Computed values

Q: What does rev-vdW-DF2 give for the reaction (CH3)3CNH2* → CH3C(CH2)(CH3)NH2* + H* on Ru(0001) precovered with 11.8 F per nm² (1.02 nm² cell) (remark: this method missed its lab check on clean surfaces' barriers; the barrier may be too high, as the path starts above the reactants' lowest state; any barrier to entering the layer is left out)?
A: The energy of the transition state relative to the gas-phase reactant is -0.57 eV.